Simulation summary

crystal; symmetry; system; theory; remark; result
Mg2NF(110) surface; I41/amd; film thickness 5.9 Å; DFT (r2SCAN); -; E_vac − E_VBM 3.95 eV
Cu4Ti3Si2(10-10) surface; P-62m; film thickness 20.9 Å; PET-MAD-S 1.6 (machine-learned potential); -; surface energy 2.41 J/m^2
AlTi8C4; I4/m; neutral carbon vacancy, supercell of 26 atoms; HSE12s; -; density of states within about 0.4 eV of the Fermi energy 0.488 states/eV per atom
BaSr3S4; Cmmm; P substituting for S (next to 1 Ba and 5 Sr), 1 in 16; vdW-DF2; -; M_tot per cell 0.997 μ_B
ordered CuTe0.5S0.5; P21; -; SOGGA; -; calculated electronic band gap 0.00 eV
AgPd3(111) surface; Pm-3m; film thickness 9.0 Å; r2SCAN+SOC; -; density of states within about 0.2 eV of the Fermi energy 1.152 states/eV per atom
Sr3BSbO3; P63/mmc; -; hybrid DFT (HSE06); -; "calculated max. energy gap near E_F 2.913 eV; calculated HOMO-LUMO gap 2.913 eV"
Co6Ga5Ge; Cmmm; neutral Co vacancy (next to 6 Co, 6 Ga and 2 Ge), 36-atom cell, from the pure elements; DFT (r2SCAN); -; E_form 0.16 eV
CaH2O2; P21/c; neutral O vacancy (4-fold site), 40-atom cell, from the pure elements; SevenNet-l3i5 (machine-learned potential); -; E_form 4.06 eV
HgCaSrP2(100) surface; Cmc21; film thickness 8.5 Å; vdW-DF-C09; doubtful: it includes the strain energy of another functional's geometry; surface energy 1.25 J/m^2
CuPd5As; P4/mmm; neutral palladium vacancy (11-fold site), 28-site supercell, all Δμ = 0 relative to the elemental phases; DFT (r2SCAN); -; E_form 1.12 eV
InZnLaCa; -; (110) film, ~8 Å thick, outermost Ca replaced by Ba; DFT (r2SCAN); -; work function φ 2.60 eV
Nb6Si3S3TeSe2; P31m; -; rev-vdW-DF2; -; "density of states within about 0.4 eV of the Fermi energy 0.446 states/eV per atom; mixing enthalpy with respect to P3m1 Nb2SiSTe and P3m1 Nb2SiSSe 0.062 meV/atom"
SnAgMg(110) surface; F-43m; film thickness 4.6 Å; DFT-LDA; doubtful; density of states within about 0.2 eV of the Fermi energy 0.560 states/eV per atom
Bi2Ge3O9; P63/m; Ir substituting for Ge, 1 in 6; DD-PBE0; -; "calculated max. energy gap near E_F 3.415 eV; calculated HOMO-LUMO gap 3.415 eV; M_tot per cell 1 μ_B; maximum local spin moment 0.468 μ_B"
Al4NbTi2Ta; I4/mmm; -; DFT (r2SCAN); -; "crystallographic density D_x 6.060 g/cm^3; average nearest-neighbour interatomic distance 2.818 Å; a-axis length 3.985 Å; c 49.45 Å; average bond length from Nb to its 12 closest atoms 2.865 Å; average bond length from Ta to its 12 closest atoms 2.865 Å"
Sr3Zn2Sn2; Immm; neutral Sn interstitial, 35-atom cell; DFT (r2SCAN); -; largest host-atom relaxation distance 2.986 Å
Hg6SSe5; C2; iodine on the selenium site (site 2 of 3), 1 out of 15; r2SCAN+rVV10; doubtful: it includes the strain energy of another functional's geometry; substitution energy E_sub 0.59 eV
Zr3W3N4; C2; -; hybrid DFT (HSE06); -; calculated electronic band gap 0.00 eV
sudovikovite (PtSe2); -; lead on the platinum site, 1 out of 9; r2SCAN+D3(BJ); -; "a-axis length 3.736 Å; c 5.646 Å; average bond length at the dopant site (6 nearest neighbors) 2.752 Å; lattice volume change on a per-atom basis 8.155 %"
Ba2OHI(100) surface; C2/m; film thickness 6.1 Å; DFT (r2SCAN); -; surface energy 0.34 J/m^2
BSiGeP; P-4; -; PET-OMat-S (machine-learned potential); -; "elastic tensor component C44 97.83 GPa; frequency of the highest optical mode at Γ in the computed cell 729.9 1/cm; Poisson's ratio (Voigt–Reuss–Hill average) 0.194; empirically predicted hardness H_V 12.43 GPa; speed of sound (longitudinal, polycrystalline) 7.708 km s⁻¹; polycrystalline transverse sound velocity 4.749 km s⁻¹"
hexagonal WSi2; -; aluminum on the silicon site, 1 out of 18; DFT (r2SCAN); -; "a-axis length 4.602 Å; c 6.585 Å; average bond length at the dopant site (10 nearest neighbors) 2.636 Å; lattice volume change on a per-atom basis 0.610 %"
CrMoTa2N4(11-20) surface; P-6m2; film thickness 5.7 Å; DFT (PBEsol); doubtful; work function φ 3.95 eV
hR24-WB3; -; carbon on the boron site, 1 out of 24; rMS-RPBEl; doubtful: it includes the strain energy of another functional's geometry; substitution energy E_sub 1.48 eV
GaRh2Mn(110) surface; Fm-3m; film thickness 4.2 Å; DFT-LDA; -; work function φ 4.81 eV
Al2Fe3(100) surface; Fdd2; film thickness 6.4 Å; DFT (PBEsol); doubtful: the cells may differ in a second way, such as a distortion that only some of them made, so their differences needn't come from the stated change; "density of states within about 0.2 eV of the Fermi energy 1.015 states/eV per atom; DOS spin polarization near E_F -36.47 %; maximum local spin moment 2.151 μ_B"
Ni6Zn2N; Fm-3m; -; r2SCAN+rVV10; -; calculated electronic band gap 0.00 eV
Hg3Cd3S2Te4; Pm; selenium on the tellurium site (site 2 of 4), 1 out of 8; DFT (r2SCAN); -; "a-axis length 7.720 Å; lattice parameter b 4.468 Å; c 10.96 Å; average bond length at the dopant site (4 nearest neighbors) 2.681 Å; lattice volume change on a per-atom basis -1.617 %"
PtBaSi3; I4mm; silver on the platinum site, 1 out of 5; DFT (PBEsol); -; substitution energy E_sub 1.99 eV
wurtz-stannite HgCu2SiS4; -; tin on the mercury site, 1 out of 4; hybrid DFT (HSE06); -; "a-axis length 7.846 Å; lattice parameter b 6.441 Å; c 6.272 Å; average bond length at the dopant site (4 nearest neighbors) 2.756 Å; lattice volume change on a per-atom basis 1.347 %"
SiCO4; P1; -; mBJ; -; electron effective mass m* 0.84 m_e